Calculated properties

1. V-Pd-Sn compound VPd12Sn3 (P4/mmm, no. 123): r2SCAN meta-GGA sizes of spin moments (with spin-orbit coupling, V) 1.71 μB
2. hafnium manganese germanide Hf6MnGe2 (P-62m, no. 189): r2SCAN meta-GGA sizes of spin moments (with spin-orbit coupling, Mn) 2.52 μB, net spin moment (with spin-orbit coupling) 2.53 μB per formula unit
3. barium calcium osmium oxide Ba3CaOs2O9 (P-3m1, no. 164): r2SCAN meta-GGA sizes of spin moments (with spin-orbit coupling, Os) 1.11 μB
4. lanthanum plutonium nitride LaPuN3 (P-1, no. 2): r2SCAN meta-GGA sizes of spin moments (with spin-orbit coupling, Pu) 1.71 μB, net spin moment (with spin-orbit coupling) 1.87 μB per formula unit
5. Ni-Pt-Ga compound Ni2Pt5Ga (Pbam, no. 55): r2SCAN meta-GGA sizes of spin moments (with spin-orbit coupling, Ni) 0.95 μB
6. CaEu2Po3 (P-3m1): r²SCAN+rVV10 sizes of spin moments (with spin-orbit coupling, Eu) 6.89 μB, net spin moment (with spin-orbit coupling) 13.97 μB per formula unit
7. V-W-Al compound VW2Al8 (C2/m, no. 12): r2SCAN meta-GGA sizes of spin moments (with spin-orbit coupling, V) 0.42 μB, net spin moment (with spin-orbit coupling) 0.79 μB per formula unit
8. potassium cobalt platinum sulfide K2CoPt2S4 (C2/m, no. 12): r2SCAN meta-GGA sizes of spin moments (with spin-orbit coupling, Co) 1.02 μB